DFT results

With MS2, we obtain for TiV (P-6m2) an atomic volume of 15 Å^3/atom.

Calculations on BGaP₂ (R3m) with PET-MAD-S 1.6 (machine-learned potential) yield an atomic volume of 16 Å^3/atom.